| Compound | Space group | System | Method | Remark | Result |
|---|---|---|---|---|---|
| bixbyite Sc₂O₃ | - | F-for-O substitution | DD-RSH-CAM | this method missed its lab check | maximum stable charge state, q_max 1 e; lower limit of the stable charge states -1 e |
| TaCl₅ adsorbed on the α-cristobalite SiO₂ (101) surface with 2.4 OSiMe3 nm⁻² and 2.4 OH nm⁻² | - | molecular adsorption, coverage 0.61 nm⁻² | rev-vdW-DF2//r2SCAN+rVV10 | not checked against measurements; distant slab atoms move, so it may depend on the cell's size; one of several forms of this termination | adsorbate binding energy E_b (more negative = stronger binding) -0.63 eV |
| CH₂OH* → HCHO* + H* on Mo(110) | - | - | RPBE//rev-vdW-DF2 | - | barrier height from the adsorbed reactant to the transition state 0.65 eV |
| monoclinic ZrO2 | P21/c | Ca on Zr's site, charge -2, atom: Zr with 7 O at 1.96 to 2.32 Å, 3.9 Å from the defect | HSE06 ΔSCF on r2SCAN geometries | such values missed their lab check, which had only other elements | E_B(Zr 3d) − E_B(Zr 3d, perfect crystal) -0.53 eV |
| Σ25 (710)[001] symmetric tilt grain boundary in fcc Ir | - | - | r2SCAN + Landauer transport | this method missed its lab check; may not be converged | AR 0.433 fΩ m²; mean electron reflection probability 46.8 %; Landauer conductance per unit cross-sectional area 1.082 ×10¹⁵ S/m² |
| CoSi₂(111) (bare, Si-Co-Si termination) | - | O atom (bonded to C; one of 4 alike) of intact adsorbed W(CO)6, adsorbate coverage of 0.91 per nm² | r2SCAN+rVV10 | partly dissociated, with a bond stretched by over 18%; at best metastable, as a reacted form is lower | O-C bond distance 1.15 Å; Δz above the uppermost heavy atom of the adsorbate-free surface 3.0 Å |
| Hf₀.₅Zr₀.₅O₂ in the tetragonal P42/nmc phase with 12.5% gallium and 12.5% niobium substitution on the cation sublattice | - | fully relaxed Hf₁₂Zr₁₂Ga₄Nb₄O₆₄ supercell, one special quasi-random structure | DFT (r2SCAN) | not checked against measurements; the tetragonal cell is distorted, and is tetragonal only on average | average high-frequency dielectric constant ε_∞ 4.92 |
| diamond-cubic Ge | Fd-3m | F interstitial defect paired with an O interstitial defect, at the measured lattice, charge +1, atom: O with 2 Ge at 1.78 to 1.83 Å, part of the defect | DFT (r2SCAN) | - | ground-state q_Bader(O) -1.19 e |